DFT results

orthorhombic Al$_4$P$_3$Sb in Amm2 (uniaxially strained by -2.4% along [100]) was studied in TASK, where its calculated band-gap energy equals 0.78 eV.